Computed values

- dissociation of gaseous HfCl$_{2}$(NH$_{2}$) into HfCl$_{2}$ and NH$_{2}$: PBE0-D3(BJ)//ωB97X-D3(BJ) (remark: not checked against measurements) 0 K bond dissociation energy 4.57 eV
- amorphous Al5Mo, melt-quenched: GGA-PBEsol (remark: a learned potential made the glass) electronic density of states at the Fermi energy 0.40 states/(eV atom), energy above the R-3c crystal 0.193 eV/atom
- Ru(C2H4) adsorbed on Ru(0001): optB88-vdW//rev-vdW-DF2 (remark: the same calculation in rev-vdW-DF2 missed its lab check) ΔE$_{f}$ (vs. Ru(s), CH$_{4}$(g), H$_{2}$(g)) 2.32 eV
- amorphous HfO2 with 6.7 OH per nm², reaction Hf(NMe2)4 → HfC8H24N4(H)* (in which the surface's O-H bond parts, with what it took from the surface in brackets; Hf(NMe2)4 = tetrakis(dimethylamido)hafnium) at a full inhibitor layer of hexanethiol (bound by HexSH + OH* → C6H13S* + H2O; 4.2 per nm²), 1.19 nm² cell, gas at 10 Pa: transition-state theory on optB88-vdW//r2SCAN+rVV10 (remark: not checked against measurements; one patch of a glass that a learned potential made; with estimated vibrations) Arrhenius activation energy for reaction from the adsorbed state (250 °C) 1.87 eV, log k (base 10, k in s⁻¹) for the surface reaction from the adsorbed state at 250 °C -10.8, base-10 logarithm of the per-site forward rate in s⁻¹ at 250 °C, assuming no reverse reaction -17.1
- Mo(110)-(2×1) with 0.5 ML of O in threefold hollow sites, C atom (bonded to 2 C, and to 3 Mo of the surface; one of 2 alike) of intact adsorbed 3-hexyne, coverage 0.89 per nm²: r2SCAN+rVV10 (remark: a bond of the surface opens) smallest bond length d(C–C) 1.41 Å, longest C–C bond length 1.52 Å, minimum adsorbate–substrate bond length d(C–Mo) 2.17 Å, longest C–Mo bond length to the surface 2.36 Å, height above the topmost non-hydrogen atom of the adsorbate-free surface 0.5 Å
- ionizing collision of an electron with a free C$_{2}$H$_{5}$Cl molecule producing C$_{2}$H$_{5}$ + Cl⁺ + 2e, parent molecule: chloroethane: r2SCAN-D4//ωB97X-D3(BJ) 0 K thermochemical threshold energy 16.44 eV
- Cu6 cluster adsorbed on the bare theta-TaN(0001) surface with Ta termination, lowest form found, unreacted with the surface: RPBE (remark: the same calculation in r2SCAN+rVV10 missed its lab check; a larger cell may hold a lower, longer shape) binding energy per atom relative to isolated adatoms (positive = bound) 0.12 eV, ΔE for detaching one adatom to infinite separation on the surface 0.17 eV, energy per metal atom referenced to the bulk phase of the metal -0.38 eV, average binding energy per atom of the supported cluster, free-atom reference (positive = bound) 3.42 eV, fragmentation energy into adsorbed clusters of 4 and 2 atoms 0.30 eV, fragmentation energy into adsorbed clusters of 3 and 3 atoms 0.29 eV
- amorphous SiO2 with 4.1 OH per nm², reaction [C4H9O3P]H* + Hf(NMe2)4 → [C4H9O3P]Hf(NMe2)3* + HNMe2 (Hf(NMe2)4 = tetrakis(dimethylamido)hafnium) at a full inhibitor layer of butylphosphonic acid (bound by BuPO3H2 + OH* → PC4H10O3* + H2O; 3.4 per nm²), 1.45 nm² cell, gas at 10 Pa: transition-state theory on rev-vdW-DF2//r2SCAN+rVV10 (remark: not checked against measurements; from a constrained structure, not a true saddle; one patch of a glass that a learned potential made; the slab has a lower form; the top may be a constrained point on the way into the layer; with estimated vibrations) Arrhenius activation energy for reaction from the adsorbed state (250 °C) 0.40 eV, log k (base 10, k in s⁻¹) for the surface reaction from the adsorbed state at 250 °C 6.4, base-10 logarithm of the reactive sticking coefficient, 250 °C -8.0
- amorphous Si$_{3}$N$_{4}$ with surface densities of 4.3 NH$_{2}$ and 4.3 NH per nm², tricarbonyl(trimethylenemethane)ruthenium adsorbed on a full inhibitor layer of methanesulfonic acid (bound by MeSO3H + NH2* → CH3SO3* + NH3; 3.4 per nm²), 1.16 nm² cell, gas at 10 Pa: transition-state theory on optB88-vdW//r2SCAN+rVV10 (remark: not checked against measurements; one patch of a glass that a learned potential made; the slab has a lower form; with estimated vibrations) log10 of the fractional coverage of physisorbed or chemisorbed intact molecules in equilibrium with the gas at 250 °C, not counting reactions -6.7
- non-crystalline In-Zn oxide of metal composition In:Zn = 1:5, O atom (bonded to 5 Zn at 1.98 to 2.38 Å), defect-free, quenched sample 1: r²SCAN (remark: such values missed their lab check; a learned potential made the glass) ¹⁷O quadrupole coupling C_Q (eQV_zz/h) -1.97 MHz, η (EFG) 0.71
- V_O near the m-HfO$_{2}$(001)/a-SiO$_{2}$ interface, 2.5 Å into the monoclinic HfO2 from interface 1, at a site bonded to 4 Hf: HSE06 (remark: one site in one model) net magnetic moment (spin only) in charge state +2 0.00 Bohr magnetons, closest Hf–Hf distance across the vacancy at charge +2 3.69 Å
- gas-phase reaction SiF3(StBu) → SiF3(SH) + Me2C=CH2: CCSD(T)//PBE0-D3(BJ) (remark: not checked against measurements) ΔH(298 K) of reaction 76.9 kJ/mol
- a-InGaZnO$_{4}$ slab with 6.9 surface OH per nm², HfCl4 adsorbed on a full inhibitor layer of aniline (bound by aniline + OH* → C6H6N* + H2O; 4.3 per nm²), 1.16 nm² cell: optB88-vdW//r2SCAN+rVV10 (remark: not checked against measurements; one patch of a glass that a learned potential made; the slab has a lower form) ΔE$_{ads}$ for the molecularly adsorbed state (negative = stable) -0.67 eV
- the reactant complex of the gas-phase abstraction Zn(CH3)2 + CH3 → Zn(CH2)(CH3) + CH4, doublet: ωB97M-V//ωB97X-D3(BJ) (remark: not checked against measurements) 298 K enthalpy referenced to the isolated reactants -7.3 kJ/mol
- aqueous equilibrium [Bi(H2O)8]³⁺ ⇌ [Bi(OH)(H2O)5]²⁺ + 2 H2O + H⁺: ωB97M-V/SMD//B3LYP-D4 with 12 explicit outer waters (remark: this method missed its lab check; the method's mean absolute error on like measurements is 1.6 log units) negative base-10 logarithm of the acid dissociation constant at 25 °C 2.9, standard Gibbs free energy of reaction at 25 °C 16.6 kJ/mol
- β-ZrF$_{4}$(100) surface, reaction ZrBr3* + F* + HBr(g) → ZrBr4* + HF(g) at a top Zr atom (originally bonded to 6 F), 1.54 nm² cell: r2SCAN+rVV10 (remark: not checked against measurements; a state may be metastable) ΔE of ligand uptake 0.96 eV
- Ag2ScAl (Fm-3m): r²SCAN (remark: not checked against measurements) squared Drude plasma energy 23.6 eV²
- reaction Ti(N(CH3)2)* → Ti(CH3NCH2)* + H* on Si/Ti-terminated Ti5Si3(0001): r2SCAN+rVV10//rev-vdW-DF2 (remark: the same calculation in rev-vdW-DF2 missed its lab check; run without spin, with rev-vdW-DF2's change with spin added; the program warned about an electronic state) E$_{a}$ from the adsorbed reactant 0.02 eV
- amorphous Al$_{2}$O$_{3}$ sandwiched between two W(110) electrodes, O atom (bonded to 1 Al at 1.82 Å and 3 W at 2.19 to 2.28 Å; 1.5 Å outside the electrode's outer plane) in a stack: r2SCAN ΔSCF (remark: atoms' shifts narrowly missed their lab check; one small model of the interface; the stack has a lower, rebuilt form; the shift's zero is unsure by a few tenths of an eV) O 1s XPS chemical shift referenced to the average binding energy of amorphous Al$_{2}$O$_{3}$ sites 3 to 5.5 Å from the metal -0.57 eV
- Si-site Cu at the coincidence heterointerface of CoSi$_{2}$(111) (Si termination) with TaN(0001) (WC prototype, Ta termination), substituting on the most compressed Si site, one solute atom per 0.86 nm², matched at 7:12 surface cells, rotated by 10.9°, TaN strained by -2.2% and -2.2%: r²SCAN (remark: not checked against measurements; an idealized interface, with no sites tried inside the TaN) ΔE$_{seg}$ from a substitutional site in bulk CoSi$_{2}$ (negative = attractive) -0.33 eV
- the gas-phase reaction TiCl3(OtBu) → TiCl3(OH) + Me2C=CH2: transition-state theory on r2SCAN-D4//PBE0-D3(BJ) (remark: not checked against measurements) log10 of the high-pressure-limit rate constant in s⁻¹ at 200 °C -3.5, log10 of the high-pressure-limit rate constant in s⁻¹ at 300 °C -0.5, log10 of the high-pressure-limit rate constant in s⁻¹ at 400 °C 1.7
- a 4-atom Ti cluster on bare GaN(10-10), unreacted with the surface: GGA-PBEsol (remark: the same calculation in r2SCAN+rVV10 missed its lab check; a much lower form may have been missed; rests on an intact structure that is metastable against reacting with the surface; the flat form isn't level) energy of the heaped or upright form less the flat-lying form 2.08 eV
- non-crystalline In-Ga oxide of metal composition In:Ga = 1:2, O atom (bonded to 2 In and 2 Ga; 3.05 Å from the defect) at interstitial H (charge +1; as a hydroxyl; nearest metals Ga at 2.5 Å, Ga at 2.5 Å, Ga at 2.7 Å, Ga at 3.3 Å and Ga at 3.5 Å): HSE06 on r2SCAN geometries (remark: such values missed their lab check; a learned potential made the glass) ¹⁷O quadrupole coupling C_Q (eQV_zz/h) -2.90 MHz
- Si(100) (2×1) reconstructed surface with every dimer atom capped by one H, GeCl4 adsorbed, 1.18 nm² cell: HSE06-D3(BJ)//r2SCAN+rVV10 (remark: not checked against measurements) ΔE$_{ads}$ for the molecularly adsorbed state (negative = stable) -0.49 eV
- indium-doped wurtzite AlN (25% of cation sites) with dopants only in alternate basal planes, stress-free, Al36In12N48 cell, lowest unconstrained path found for polarization reversal in 48 formula units: r2SCAN+rVV10 transition-state volume per cation 23.58 Å³, c/a (TS) 1.640, calculated energy gap (at the transition state) 2.36 eV
- gas-phase reaction TiBr4 + NH3 → TiBr3(NH2) + HBr: transition-state theory on ωB97M-V//PBE0-D3(BJ) (remark: not checked against measurements; the barrier from the reactants' complex may be much higher) log10 of the effective first-order rate constant in s⁻¹ for 100 Pa of coreactant at 200 °C -5.8, log10 of the effective first-order rate constant in s⁻¹ for 100 Pa of coreactant at 300 °C -4.2, log10 of the effective first-order rate constant in s⁻¹ for 100 Pa of coreactant at 400 °C -3.0
- O vacancy with added F near the amorphous SiO$_{2}$/amorphous InGaZnO$_{4}$ interface (model 2), 1.7 Å into the amorphous SiO2 from interface 1: HISS (remark: one site in one model; includes a wider rearrangement of the stack; a nearby site is lower; a lower state of another sort isn't counted; not checked against measurements) energy required to remove the F atom to a free atom, with the Fermi level at the VBM of amorphous InGaZnO$_{4}$ 3.55 eV, energy released on binding a free F atom, with the Fermi level at mid-gap of amorphous InGaZnO$_{4}$ 5.33 eV
- the reaction AlH3Cl* → AlH3* + Cl* on Al/Sc-terminated Al3Sc(111): harmonic transition-state theory on r2SCAN+rVV10//rev-vdW-DF2 (remark: the same calculation in rev-vdW-DF2 missed its lab check on barriers) base-10 logarithm of the forward reaction rate constant in s⁻¹ at 200 °C 9.4, base-10 logarithm of the forward reaction rate constant in s⁻¹ at 300 °C 9.9, base-10 logarithm of the forward reaction rate constant in s⁻¹ at 400 °C 10.2, log10 of the reverse rate constant in s⁻¹ at 300 °C, per site at unit coverages 5.9
- nitrided SiO$_{2}$ on the (0001) and (000-1) faces of 4H-SiC, Si atom (bonded to 3 C at 1.90 Å; 0.0 Å from the defect's centre; 0.7 Å into the 4H-SiC from the interface at the Si face (0001) of 4H-SiC) at a Si dangling bond (backed by three C) (charge 0; spin moment 1 μB; 0.7 Å into the 4H-SiC from the interface at the Si face (0001) of 4H-SiC) in a stack: r2SCAN ΔSCF on HSE06 geometries (remark: atoms' shifts narrowly missed their lab check; one small model of the interface; the mean of any spin-split line; the frozen core made Si's shifts 12% too large in test molecules) Si 2p chemical shift relative to the same atom in the absence of the defect -0.17 eV
- Ir(cyclo[CH2CH2CHCHCH2CHCHCH])(EtCp) adsorbed on Al/Ir-terminated IrAl(110): r2SCAN+rVV10//rev-vdW-DF2 (remark: the same calculation in rev-vdW-DF2 missed its lab check) ΔE$_{f}$ (vs. Ir(s), CH$_{4}$(g), H$_{2}$(g)) 15.02 eV
- Ta adatom on free-standing h-BN monolayer containing a four-atom nanopore (one N and its three nearest neighbours) with O in place of its 6 rim atoms: RPBE on r2SCAN+rVV10 geometries (remark: the same calculation in r2SCAN+rVV10 missed its lab check) −ΔE$_{ads}$ at the most stable site, relative to the free atom 0.28 eV, relative energy of the permeation transition state (reference: isolated atom) 0.64 eV, ΔE at the most stable site, relative to an adatom on the defect-free sheet -0.18 eV, relative energy of the pass-through transition state (zero: adatom on pristine sheet) 0.74 eV
- sinoite (Si$_{2}$ON$_{2}$), Si-site Ti, with the pure elements as reservoirs: r2SCAN with HSE06 band edges (remark: not checked against measurements) formation energy with the Fermi level at midgap 0.12 eV, thermodynamically stable charge state at E$_{F}$ = E$_{VBM}$ + E$_{g}$/2 0.00 e